DFT results

According to DFT (LDA), PdPtCo2O4 [C2/m] (-2% biaxial strain in the (010) plane) has a largest Co–ligand distance in the first coordination shell of 1.862 Å and a strain perpendicular to the (010) plane of 1.923 %.
According to DFT-PBE, CoPdSi2 [P21] (+0.8% biaxial strain in the (001) plane) has a largest Co–ligand distance in the first coordination shell of 2.924 Å and a strain perpendicular to the (001) plane of -0.998 %.
According to DFT-PBE, orthorhombic RhCo3 [Cmmm, no. 65] (+1.6% biaxial strain in the (010) plane) has a largest Co–ligand distance in the first coordination shell of 2.627 Å and a strain perpendicular to the (010) plane of -2.007 %.
At the DFT-PBEsol level, monoclinic RhPtCo3Al10 [Pm, no. 6] (+2.25% biaxial strain in the (001) plane) shows a largest Co–ligand distance in the first coordination shell of 2.693 Å and a strain perpendicular to the (001) plane of -1.434 %.
According to DFT-PBE, orthorhombic MnCoNi2 [Pmmm, no. 47] (+1.5% uniaxial strain along [010]) has a largest Co–ligand distance in the first coordination shell of 2.540 Å and an average Poisson strain of -0.595 %.
At the DFT-PBE level, monoclinic RuCo4Si10 [C2/m, no. 12] (-1.5% uniaxial strain along [010]) shows a largest Co–ligand distance in the first coordination shell of 2.388 Å and an average Poisson strain of 0.570 %.
At the DFT-PBEsol level, orthorhombic FeCoB2 [Pmn2_1, no. 31] shows a largest Co–ligand distance in the first coordination shell of 2.109 Å.
At the DFT-PBE level, orthorhombic SrCo2O3 [Cmmm, no. 65] (-0.8% biaxial strain in the (010) plane) shows a largest Co–ligand distance in the first coordination shell of 1.906 Å and a strain perpendicular to the (010) plane of 0.560 %.
According to DFT-PBEsol, monoclinic Co3Fe [C2/m, no. 12] (-2.4% biaxial strain in the (001) plane) has a largest Co–ligand distance in the first coordination shell of 2.517 Å and a strain perpendicular to the (001) plane of 2.416 %.
According to DFT-r2SCAN, orthorhombic CoWP [Pnma, no. 62] (+0.5% uniaxial strain along [010]) has a largest Co–ligand distance in the first coordination shell of 2.325 Å and an average Poisson strain of -0.154 %.
At the DFT-PBE level, orthorhombic VCoSi [Pnma, no. 62] shows a largest Co–ligand distance in the first coordination shell of 2.280 Å.
According to DFT-PBE, orthorhombic Fe3CoB2 [Fmm2, no. 42] has a largest Co–ligand distance in the first coordination shell of 2.697 Å.
According to DFT-r2SCAN, monoclinic Ti2TaCo3 [Cm, no. 8] (-0.8% uniaxial strain along [001]) has a largest Co–ligand distance in the first coordination shell of 2.944 Å and an average Poisson strain of 0.335 %.
According to DFT-PBEsol, orthorhombic FeCoB [Fmmm, no. 69] has a largest Co–ligand distance in the first coordination shell of 2.656 Å.
At the DFT-PBE level, orthorhombic WCoSi [Amm2, no. 38] (+1.6% uniaxial strain along [010]) shows a largest Co–ligand distance in the first coordination shell of 2.816 Å and an average Poisson strain of -0.362 %.
At the DFT-PBEsol level, Co4HfZrSi4 [Cmmm] shows a largest Co–ligand distance in the first coordination shell of 2.218 Å.
According to DFT-PBEsol, Fe2Co3PtNi6 [Pm] (+2% biaxial strain in the (010) plane) has a largest Co–ligand distance in the first coordination shell of 2.682 Å and a strain perpendicular to the (010) plane of -2.526 %.
At the DFT-PBEsol level, FeCoPtNi [Pm] (-0.75% uniaxial strain along [100]) shows a largest Co–ligand distance in the first coordination shell of 2.870 Å.
At the DFT-PBEsol level, orthorhombic KCoO2 [Cmme, no. 67] (+1% biaxial strain in the (110) plane) shows a largest Co–ligand distance in the first coordination shell of 1.740 Å and a strain perpendicular to the (110) plane of -0.442 %.
At the DFT-PBEsol level, monoclinic CoRuNi2Ge4 [Pm, no. 6] (-1.2% uniaxial strain along [010]) shows a largest Co–ligand distance in the first coordination shell of 2.570 Å and an average Poisson strain of 0.430 %.
According to DFT-PBE, orthorhombic CoB [Pnma, no. 62] (-2.4% uniaxial strain along [010]) has a largest Co–ligand distance in the first coordination shell of 2.134 Å and an average Poisson strain of 0.851 %.
According to DFT-PBE, monoclinic RuCoNi2 [Cc, no. 9] (+1.2% uniaxial strain along [100]) has a largest Co–ligand distance in the first coordination shell of 2.622 Å and an average Poisson strain of -0.322 %.
According to DFT-PBE, orthorhombic IrCo4Al7 [Pmmm, no. 47] (+1% biaxial strain in the (001) plane) has a largest Co–ligand distance in the first coordination shell of 2.767 Å and a strain perpendicular to the (001) plane of -0.390 %.
At the DFT-PBEsol level, orthorhombic CoCu3Al3 [Imm2, no. 44] shows a largest Co–ligand distance in the first coordination shell of 2.778 Å.